Simulation summary

Zr3O3N2 [Cm, #8]
functional: r2SCAN meta-GGA
centre of the most intense infrared absorption band: 435 cm⁻¹
integrated intensity of the strongest infrared absorption band: 3904 km/mol
summed IR intensity ΣI_IR: 13532 km/mol
highest infrared-active longitudinal optical mode frequency: 849 cm⁻¹

V2O5 [P21/c, #14]
functional: r2SCAN+rVV10 and r2SCAN
centre of the most intense infrared absorption band: 654 cm⁻¹
integrated intensity of the strongest infrared absorption band: 5526 km/mol
summed IR intensity ΣI_IR: 11823 km/mol
highest infrared-active longitudinal optical mode frequency: 1094 cm⁻¹

CsSeCN [Pnma, #62]
functional: r2SCAN+rVV10 and r2SCAN
centre of the most intense infrared absorption band: 2092 cm⁻¹
integrated intensity of the strongest infrared absorption band: 417 km/mol
summed IR intensity ΣI_IR: 825 km/mol
highest infrared-active longitudinal optical mode frequency: 2106 cm⁻¹

BaZnAsF [P4/nmm, #129]
functional: r2SCAN meta-GGA
centre of the most intense infrared absorption band: 142 cm⁻¹
integrated intensity of the strongest infrared absorption band: 518 km/mol
summed IR intensity ΣI_IR: 1289 km/mol
highest infrared-active longitudinal optical mode frequency: 353 cm⁻¹

Li2C6H4O8S2·2H2O [P-1, #2]
functional: r2SCAN+rVV10 and r2SCAN
centre of the most intense infrared absorption band: 3181 cm⁻¹
integrated intensity of the strongest infrared absorption band: 5232 km/mol
summed IR intensity ΣI_IR: 20028 km/mol
highest infrared-active longitudinal optical mode frequency: 3567 cm⁻¹

NH4VO(PO4)·H2O [P21, #4]
functional: r2SCAN+U+rVV10 and HSE06
centre of the most intense infrared absorption band: 3326 cm⁻¹
integrated intensity of the strongest infrared absorption band: 2428 km/mol
summed IR intensity ΣI_IR: 15363 km/mol
highest infrared-active longitudinal optical mode frequency: 3549 cm⁻¹

Sr2SnVO6 [P21/c]
functional: r2SCAN+U and HSE06
centre of the most intense infrared absorption band: 271 cm⁻¹
integrated intensity of the strongest infrared absorption band: 1302 km/mol
summed IR intensity ΣI_IR: 12121 km/mol
highest infrared-active longitudinal optical mode frequency: 782 cm⁻¹

CdZn2S3 [Cc, #9]
functional: r2SCAN meta-GGA
centre of the most intense infrared absorption band: 256 cm⁻¹
integrated intensity of the strongest infrared absorption band: 537 km/mol
summed IR intensity ΣI_IR: 1660 km/mol
highest infrared-active longitudinal optical mode frequency: 337 cm⁻¹

Li3As [P63/mmc]
functional: r2SCAN meta-GGA
centre of the most intense infrared absorption band: 239 cm⁻¹
integrated intensity of the strongest infrared absorption band: 639 km/mol
summed IR intensity ΣI_IR: 1214 km/mol
highest infrared-active longitudinal optical mode frequency: 453 cm⁻¹

Ga3AsSe3 [Cm, #8]
functional: r2SCAN+rVV10 and r2SCAN
centre of the most intense infrared absorption band: 283 cm⁻¹
integrated intensity of the strongest infrared absorption band: 247 km/mol
summed IR intensity ΣI_IR: 1368 km/mol
highest infrared-active longitudinal optical mode frequency: 307 cm⁻¹

HfSe2 [R-3m, #166]
functional: r2SCAN+rVV10 and r2SCAN
centre of the most intense infrared absorption band: 101 cm⁻¹
integrated intensity of the strongest infrared absorption band: 1095 km/mol
summed IR intensity ΣI_IR: 1131 km/mol
highest infrared-active longitudinal optical mode frequency: 231 cm⁻¹

KAuS [Cmcm, #63]
functional: r2SCAN+rVV10 and r2SCAN
centre of the most intense infrared absorption band: 316 cm⁻¹
integrated intensity of the strongest infrared absorption band: 105 km/mol
summed IR intensity ΣI_IR: 332 km/mol
highest infrared-active longitudinal optical mode frequency: 349 cm⁻¹

BaSr3F8 [Pm-3m, #221]
functional: r2SCAN meta-GGA
centre of the most intense infrared absorption band: 208 cm⁻¹
integrated intensity of the strongest infrared absorption band: 2438 km/mol
summed IR intensity ΣI_IR: 2561 km/mol
highest infrared-active longitudinal optical mode frequency: 375 cm⁻¹

TlErS2 [R-3m, #166]
functional: r2SCAN+rVV10 and r2SCAN
centre of the most intense infrared absorption band: 180 cm⁻¹
integrated intensity of the strongest infrared absorption band: 1235 km/mol
summed IR intensity ΣI_IR: 1913 km/mol
highest infrared-active longitudinal optical mode frequency: 294 cm⁻¹

Ca2ZnAs2 [Cmc21, #36]
functional: r2SCAN meta-GGA
centre of the most intense infrared absorption band: 204 cm⁻¹
integrated intensity of the strongest infrared absorption band: 567 km/mol
summed IR intensity ΣI_IR: 1656 km/mol
highest infrared-active longitudinal optical mode frequency: 263 cm⁻¹

Eu2SiO3Cl2 [I4/m, #87]
functional: r2SCAN and HSE06
centre of the most intense infrared absorption band: 1007 cm⁻¹
integrated intensity of the strongest infrared absorption band: 957 km/mol
summed IR intensity ΣI_IR: 4082 km/mol
highest infrared-active longitudinal optical mode frequency: 1064 cm⁻¹

21R-SiC
functional: r2SCAN meta-GGA
centre of the most intense infrared absorption band: 800 cm⁻¹
integrated intensity of the strongest infrared absorption band: 1691 km/mol
summed IR intensity ΣI_IR: 2583 km/mol
highest infrared-active longitudinal optical mode frequency: 978 cm⁻¹
expt.: SiC (phase not stated): zone-centre LO phonon = 970 cm⁻¹ (infrared lattice spectrum)

CsGdMnSe3 [Cmcm]
functional: r2SCAN+rVV10 and HSE06
centre of the most intense infrared absorption band: 127 cm⁻¹
integrated intensity of the strongest infrared absorption band: 285 km/mol
summed IR intensity ΣI_IR: 959 km/mol
highest infrared-active longitudinal optical mode frequency: 265 cm⁻¹

Ag2ZnIn2S5 [Cm]
functional: r2SCAN meta-GGA
centre of the most intense infrared absorption band: 276 cm⁻¹
integrated intensity of the strongest infrared absorption band: 426 km/mol
summed IR intensity ΣI_IR: 2662 km/mol
highest infrared-active longitudinal optical mode frequency: 354 cm⁻¹

TaRhGe [F-43m, #216]
functional: r2SCAN meta-GGA
centre of the most intense infrared absorption band: 240 cm⁻¹
integrated intensity of the strongest infrared absorption band: 1115 km/mol
summed IR intensity ΣI_IR: 1236 km/mol
highest infrared-active longitudinal optical mode frequency: 281 cm⁻¹

TeO2 [C2/c, #15]
functional: r2SCAN+rVV10 and r2SCAN
centre of the most intense infrared absorption band: 342 cm⁻¹
integrated intensity of the strongest infrared absorption band: 1110 km/mol
summed IR intensity ΣI_IR: 2498 km/mol
highest infrared-active longitudinal optical mode frequency: 722 cm⁻¹

zircon-type LuPO4 [I41/amd]
functional: r2SCAN meta-GGA
centre of the most intense infrared absorption band: 993 cm⁻¹
integrated intensity of the strongest infrared absorption band: 2150 km/mol
summed IR intensity ΣI_IR: 4679 km/mol
highest infrared-active longitudinal optical mode frequency: 1192 cm⁻¹

Ag2VO(P2O7) [P21/c]
functional: r2SCAN+U and HSE06
centre of the most intense infrared absorption band: 1058 cm⁻¹
integrated intensity of the strongest infrared absorption band: 1337 km/mol
summed IR intensity ΣI_IR: 10261 km/mol
highest infrared-active longitudinal optical mode frequency: 1211 cm⁻¹

Ba4SrAu2O8 [I4/mmm]
functional: r2SCAN meta-GGA
centre of the most intense infrared absorption band: 475 cm⁻¹
integrated intensity of the strongest infrared absorption band: 3267 km/mol
summed IR intensity ΣI_IR: 7980 km/mol
highest infrared-active longitudinal optical mode frequency: 563 cm⁻¹